(11-20) MnRh₃Ga₂ surface (P-3m1), film thickness 4.2 Å by PBEsol -> work function Φ 4.8 eV